| Compound | Space group | Method | Result |
|---|---|---|---|
| Ga13Sn3 | Amm2 | r2SCAN | d_NN(Ga–Ga) 2.70 angstrom; shortest Ga–Sn bond length 2.90 angstrom |
| intermetallic Zr2Ti3Ir | P63/mmc | r2SCAN | shortest Ti–Ir bond length 2.60 angstrom; d_NN(Zr–Zr) 3.00 angstrom |
| AcZrRuO6 | P312 | r2SCAN | shortest Ru–O bond length 1.96 angstrom; shortest Zr–O bond length 2.09 angstrom; shortest Ac–O bond length 2.53 angstrom |
| TiAuZn | P-6m2 | r2SCAN | shortest Au–Zn bond length 2.53 angstrom; d_NN(Ti–Ti) 2.90 angstrom |
| SrMoF6 (strontium molybdenum fluoride) | P312 | r2SCAN+U | shortest Mo–F bond length 1.97 angstrom; shortest Sr–F bond length 2.43 angstrom |
| Ti4V2Ga3C3 (titanium vanadium gallium carbide) | C2/c | r2SCAN | shortest V–C bond length 2.02 angstrom; shortest Ti–C bond length 2.10 angstrom; shortest V–Ga bond length 2.74 angstrom |
| LaPtF7 | P21/c | r2SCAN | shortest Pt–F bond length 1.94 angstrom; shortest La–F bond length 2.31 angstrom |
| Tl2PdCl6 (thallium palladium chloride) | Fm-3m | r2SCAN+rVV10 | shortest Pd–Cl bond length 2.32 angstrom; shortest Tl–Cl bond length 3.42 angstrom |
| intermetallic Fe8Sn | I4/mmm | r2SCAN | d_NN(Fe–Fe) 2.38 angstrom; shortest Fe–Sn bond length 2.58 angstrom |
| Rb2K2BeAs2 (rubidium potassium beryllium arsenide) | R-3m | r2SCAN+rVV10 | shortest Be–As bond length 2.07 angstrom; shortest K–As bond length 3.44 angstrom; shortest Rb–As bond length 3.49 angstrom |
| Cs3TlO3 (cesium thallium oxide) | C2/m | r2SCAN+rVV10 | shortest Tl–O bond length 2.13 angstrom; shortest Cs–O bond length 2.79 angstrom |
| intermetallic Hf2Pd2In | P4/mbm | r2SCAN | shortest Hf–Pd bond length 2.74 angstrom; shortest Pd–In bond length 2.94 angstrom |
| TiAgZn4 | P6/mmm | r2SCAN | d_NN(Zn–Zn) 2.45 angstrom; shortest Ti–Zn bond length 2.82 angstrom; shortest Ag–Zn bond length 2.89 angstrom |
| Tl2HgHfCl6 (thallium mercury hafnium chloride) | R3 | r2SCAN+rVV10 | shortest Hf–Cl bond length 2.45 angstrom; shortest Tl–Cl bond length 3.15 angstrom; shortest Tl–Hg bond length 3.46 angstrom |
| Ca2Pd5Bi3 | Cmc21 | r2SCAN | shortest Pd–Bi bond length 2.71 angstrom; shortest Ca–Pd bond length 2.99 angstrom |
| TlBa2LaO5 | Cmc21 | r2SCAN | shortest Tl–O bond length 2.14 angstrom; shortest La–O bond length 2.35 angstrom; shortest Ba–O bond length 2.67 angstrom |